DFT results

PET-OMAD-S (machine-learned potential) run on Sr4Pd8Bi3Sb in Fmm2 finished: volume = 24 Å³ per atom
RPA@r2SCAN run on NaCl-type mercury oxide, started as rocksalt (remark: doubtful: it includes the strain energy of another functional's geometry) finished: energy of formation = -0.3 eV per atom [expt.: HgO (Pnma): formation enthalpy = -90.79 kJ/mol, or -0.4705 eV/atom (298 K)]
MACE-MPA-0+D3(BJ) (machine-learned potential) run on CuH4WNTe4 in I-4 finished: lowest optical phonon at the zone centre (negative if imaginary) = 36.27 cm⁻¹
r2SCAN run on Pb5SnS3Te3 in P3m1 finished: energy of formation = -0.5 eV per atom
RPA@r2SCAN run on SbB3N4 in Cm finished: energy of formation = -0.5 eV per atom
MACE-MPA-0 (machine-learned potential) run on BaTiS3 (barium titanium sulfide) in Pm-3m finished: energy of formation = -1.6 eV per atom
optB88-vdW run on NbW in Amm2, +1.6% uniaxial strain along [001], other dimensions held finished: computed band gap = 0.0 eV
HSE12 run on C4H4As8 in P21/c finished: computed band gap = 1.0 eV